First-principles data

## Co (P6_3/mmc, #194), cleavage through a sheet of Ga on Co sites in the (0001) plane, 4.78 Ga per nm² or 1 per 4 primitive cells of the plane, neutral cell, cut between atomic planes 1.98 Å apart
RPBE on rescaled PBEsol geometries results
remark: the same calculation in PBEsol missed its lab check
change in relaxed work of separation per Ga atom (bulk-to-surface segregation energy, negative if embrittling): -0.94 eV
relative shift of the relaxed separation work from the pure-crystal value: -18.0 %

## Cu (Fm-3m, #225), cleavage through a sheet of Ga on Cu sites in the (111) plane, 4.52 Ga per nm² or 1 per 4 primitive cells of the plane, neutral cell, cut between atomic planes 2.06 Å apart
r2SCAN meta-GGA results
remark: this method missed its lab check
change in relaxed work of separation per Ga atom (bulk-to-surface segregation energy, negative if embrittling): -0.56 eV
relative shift of the relaxed separation work from the pure-crystal value: -12.8 %